Calculated properties

ordered In0.75Ga0.25P0.75As0.25 in Amm2, #38 was studied in BEEF-vdW, where its volume equals 26 Å³/atom.
Within BEEF-vdW, CoZn6Pd in P4/mmm is found to have a density of states within about 0.2 eV of the Fermi level of 0.530 states/eV per atom.